{"formula": "4H-SiC", "case": "complex of a vacant Si site and O incorporated on the C sublattice (Va_{Si}–O_{C}), on the hexagonal site of C and the quasi-cubic site of Si, net spin 1 μB at charge -1 and 0 μB at charge -2", "xc": "DD-r2SCAN", "remark": "such values missed their lab check", "full width at half maximum of the emission band at 0 K for electron capture at charge -1 [eV]": 0.43, "emission linewidth at 0 K for hole capture by the -2 charge state [eV]": 0.39}
{"formula": "monoclinic HfO2", "sg": "P21/c", "case": "Cu on Hf's site, net spin 2 μB at charge -1 and 1 μB at charge -2, in a metastable form at charge -2", "xc": "r²SCAN", "remark": "the spin is unsure; the host also self-traps holes; such values missed their lab check", "emission linewidth at 0 K for hole capture by the -2 charge state [eV]": 0.46}